- rhombohedral KO3Br (R3m, #160): GW (G₀W₀@PBEsol) calculated VBM–CBM gap 6.60 eV